Calculated properties

AgZn₂AlTe₄ (I4̄2m); r²SCAN; average volume per atom 29.6 Å³ per atom